* Al5P2As2Sb (space group R3m): MACE-MPA-0 (machine-learned potential) softest optical mode frequency at q = 0 (negative if unstable) 46.88 cm-1
* Ti3Pt3PbSi2 (space group #44): DFT (PBEsol) (remark: doubtful) electron effective mass m* 0.68 m0
* NaCu3Se2 (space group #164): DFT (PBEsol) θ_D from elastic constants 202.1 K
* ZrHf2TaN4 (space group #10): DFT (r2SCAN) (remark: doubtful) formation energy from the elements -1.68 eV per atom
* CaPdAgGa (space group R3m): DFT (PBEsol) K_0 56 GPa
* AuBiOTe (space group #67), under 4.5 GPa pressure: DFT (r2SCAN) cell volume per atom 20.7 Å^3/atom
* CsNaS (space group #187): DFT (r2SCAN) electron effective mass m* 0.33 m0
* Y2La2ON3 (space group #6): SevenNet-l3i5 (machine-learned potential) K_0 141 GPa
* ordered La2Se1.5S1.5 (space group #26): hybrid DFT (HSE06) average bond length from Se to its 5 closest atoms 3.070 angstrom
* PtPdIn (space group C2/m): DFT (r2SCAN) (remark: without LO-TO splitting) highest Γ-point phonon frequency 185 cm-1
* CuHg2BS4 (space group I-4), +1.5% uniaxial strain along [100]: PET-OMat-S (machine-learned potential) cell volume per atom 19.7 Å^3/atom
* InGa2NAs2 (space group #8): DFT (PBEsol) (remark: without LO-TO splitting) highest Γ-point phonon frequency 550 cm-1